Computed values

low-density amorphous InGaZnO4 (4.75 g/cm³), O atom (neighbours Ga at 1.91 Å (which has 4 O), Zn at 2.02 Å (4 O), In at 2.18 Å (4 O), In at 2.21 Å (5 O); 3.13 Å from the defect) at an O vacancy holding one H (charge 0; as H on metal; the missing O was bonded to 1 In, 1 Ga and 1 Zn; nearest metals In at 1.7 Å, Zn at 2.2 Å, Zn at 3.2 Å, In at 3.4 Å and Ga at 3.4 Å) | HSE06 on r²SCAN geometries (remark: not checked against measurements; a learned potential made the glass; this form is never the stable one in HSE06) | isotropic ¹⁷O hyperfine coupling -63.9 MHz | principal ¹⁷O hyperfine value (smallest in size) -52.7 MHz | principal ¹⁷O hyperfine value (middle in size) -53.1 MHz | principal ¹⁷O hyperfine value (largest in size) -86.0 MHz